Simulation summary

crystal, symmetry, theory, remark, formation energy from the elements [eV/atom]
Ag2Au6GeSb, C2, PET-OMAD-S (machine-learned potential), -, 0.02
CeNiMg, P-62m, r2SCAN meta-GGA, -, -0.16
tetragonal Al₈Fe₆IrPd, I4/mmm, DFT (PBEsol), -, -0.51
tetragonal Al₂Cu₂NiPtTa₂, P4̄m2, DFT (PBEsol), -, -0.34
monoclinic MoS₈Ti₂Zr, P2/m, HSE06 hybrid DFT, doubtful: it includes the strain energy of another functional's geometry, -1.26
rhombohedral As₂AuCs₃K₂, R3̄m, DFT (PBEsol), -, -0.42
rhombohedral BaF₆V, R3̄m, r2SCAN meta-GGA, -, -3.64
SrCoZnGa2, P4/mmm, DFT-LDA, -, -0.34
trigonal ClLaNiO₆, P312, DFT (PBEsol), not the ground state, -0.90
rhombohedral C₅Nb₂Ta₂V, R3m, rMS-RPBEl, doubtful: it includes the strain energy of another functional's geometry, -0.55
monoclinic HfSeTe₅Zr, Pm, rev-vdW-DF2, -, -0.73
Cu2CoAlO4, P-3m1, MS-PBEl, doubtful: it includes the strain energy of another functional's geometry, -1.50
CuIn5, P4/mmm, BEEF-vdW, -, 0.04
Hf5Bi2N3, R-3m, r2SCAN meta-GGA, -, -1.08
tetragonal Co₃Fe, I4/mmm, SevenNet-l3i5 (machine-learned potential), -, -0.05
Hf8Ru3Au, P4/mmm, DFT (PBEsol), -, -0.45